Calculated properties

| compound | symmetry | case | functional | remark | result |
|---|---|---|---|---|---|
| normal Al-O bond close to the 4H-SiC(0001)/Al2O3 interface | - | 1.3 Å into the amorphous Al2O3 from interface 1, the Si face, (0001), of 4H-SiC against Al2O3, total charge 0, reaction: among the atoms of Al-O + HF, a step that breaks O-H and forms O-H | RPBE | one path at one site in one model; not checked against measurements | energy of the initial state relative to the neutral site alone and HF in the gas -0.02 eV; energy of the final state relative to the neutral site alone and HF in the gas 0.35 eV |
| gaseous V(NtBu)Br3 | - | name: tribromo(tert-butylimido)vanadium | binary-encounter-Bethe (BEB) theory on G0W0 levels//ωB97X-D3(BJ) | not checked against measurements | electron-impact ionization rate coefficient (Maxwellian electrons, kT = 2 eV) 8.1e-16 m³/s; electron-impact ionization rate coefficient (Maxwellian electrons, kT = 3 eV) 6.8e-15 m³/s; electron-impact ionization rate coefficient (Maxwellian electrons, kT = 5 eV) 4.4e-14 m³/s; electron-impact ionization rate coefficient (Maxwellian electrons, kT = 10 eV) 2.2e-13 m³/s |
| Al3Pt2 | No. 164 | free-standing [10-10] NW (diameter 0.44 nm), 7 atoms/cell, cell formula Al4Pt3, 300 K, I ∥ wire axis | DFT (r2SCAN) | not checked against measurements; partly reconstructed from the ideal cut | ballistic conductance (Fermi level shifted by -0.2 eV) 0.996 G₀; ballistic conductance (Fermi level shifted by -0.1 eV) 0.890 G₀; ballistic conductance (Fermi level shifted by +0.1 eV) 0.731 G₀; ballistic conductance (Fermi level shifted by +0.2 eV) 0.995 G₀ |
| reaction Rh(Me-amd)(CO)2* → Rh(CO)2* + Me-amd* on Rh(111) precovered with 5.1 C2H5 per nm² | - | 1.57 nm² cell, Me-amd: N,N'-dimethylacetamidinate | harmonic transition-state theory on rev-vdW-DF2 | this method missed its lab check on clean surfaces' barriers; any barrier to entering the layer is left out; no saddle, and the path may rise further; may be too fast, as any rise to the separated fragments isn't counted | log10 of the reaction probability per collision from the gas (300 °C, if the layer doesn't block it) -7.9 |
| TaSi2 | P6222 | free-standing 0.82 nm diameter [10-10] nanowire, 30 atoms per repeat, as Ta10Si20 | RPBE on rescaled r2SCAN geometries | not checked against measurements | excess energy over the bulk crystal (0 K) 0.847 eV/atom; excess energy per nominal surface area (0 K) 1.88 J/m² |
| the reaction Al(acac)I2* → Al(acac)I* + I* on Al-terminated Ni2Al3(10-11) | - | acac: acetylacetonate | rev-vdW-DF2 | this method missed its lab check; no saddle, as the path falls straight to the products | energy of the proposed path's top above the adsorbed reactant 0.03 eV; energy of the proposed path's top relative to the gas-phase reactant -2.87 eV |
| aqueous cleavage of the Si-O bond of Si-OH at a corner of the cage Si4O6, whose other corners bear H (a cluster model of SiO2) by water (helped by H3PO4) | - | associative attack at 1 molar etchant, with 3 more water molecules included explicitly | PBE0-D3(BJ)/SMD//B3LYP-D4 | this method missed its lab check; a structure keeps a stray imaginary mode | Gibbs energy barrier at 25 °C (largest rise from the reactants or any minimum reached first) 52.4 kJ/mol; log10 of the Eyring rate per bond in s⁻¹ (25 °C, 1 mol/L of etchant) 3.6 |
| dissociation of adsorbed CHCHCHCHCHC into adsorbed CHCCHCHCHC and H on the Al/Ru-terminated RuAl(110) surface | - | - | harmonic transition-state theory on RPBE//rev-vdW-DF2 | - | log10 of the forward rate constant in s⁻¹ (200 °C) 9.3; log10 of the forward rate constant in s⁻¹ (300 °C) 10.1; log10 of the forward rate constant in s⁻¹ (400 °C) 10.7; log10 of the backward rate constant in s⁻¹ (300 °C, per site at unit coverages) 2.8 |